Simulation summary

ordered In0.5Al0.5P (space group Pmn2_1) by TASK => computed TASK lowest direct band gap minus fundamental band gap 0.03 eV
β-Si3N4 (space group P63/m) by TASK => computed TASK lowest direct band gap minus fundamental band gap 0.23 eV